Calculated properties

Mg7Se5Te2 [R3m]; MACE-MPA-0 (machine-learned potential); bulk modulus 46 GPa
NiFe3Co4 [P-4m2], at 6 GPa; hybrid DFT (HSE06); calculated band-gap energy 0.0 eV
PbMnCdF6 [P312]; rSCAN; net spin moment 0.6 μ_B/atom
BaAgOH [P4/nmm]; hybrid DFT (HSE06); calculated band-gap energy 0.0 eV
OCl2 [I41/amd], at 1 GPa; HSE06+D3; relative change in volume ΔV/V0 -12.70 %
CeSeF [P63/mmc]; DFT (LDA); density of states N(E) averaged over approximately EF ± 0.2 eV 3.763 states/eV per atom; spin polarization near EF 96.05 %; maximum spin magnetic moment on a single atom 0.929 μB
TiZrSrBaO6 [F-43m]; PBEsol+U; conduction-band effective mass 0.59 m_0
β-molybdenum monoboride [Cmcm], under uniaxial strain of +1.6% in the [010] direction; DFT (r2SCAN); first-shell B bond distance (max.) 1.843 Å; ⟨ε⊥⟩ -0.447 %
Ta3NbC2 [C2/m]; DFT (r2SCAN); cell volume per atom 14 Å³/atom
Fe4PtPd [F-43m], +2% uniaxial strain along [001]; DFT (PBEsol); strain energy per atom 3.179 meV/atom; uniaxial stress σ (positive in tension) 4.118 GPa
Ni4PtIrSi6 [Pmm2]; hybrid DFT (HSE06); density of states N(E) averaged over approximately EF ± 0.4 eV 0.165 states/eV per atom
IrMo2O6 [P-3m1], at 10 GPa; DFT (r2SCAN) (remark: not the ground state); net spin moment 0.4 μ_B/atom
RhAsS [Pmn21]; BEEF-vdW (remark: doubtful: the gap is so narrow that the bands may be crossed or inverted); calculated band-gap energy 0.0 eV; vs experimental value: RhAsS (phase not stated): band gap = 1.2 eV
Ni4Pt4RuFe [P4mm], -0.75% biaxial strain parallel to (110); HSEsol; density of states N(E) averaged over approximately EF ± 0.2 eV 0.417 states/eV per atom; spin polarization near EF -20.15 %; maximum spin magnetic moment on a single atom 3.391 μB
Al4Ga3Ba2Ge [P-4m2], +1.5% biaxial strain parallel to (001); vdW-DF-cx; calculated band-gap energy 0.0 eV
WSnO5 [C2], under uniaxial strain of +1% in the [010] direction; DFT (LDA); mh* (harmonic average over directions) 3.038 m_0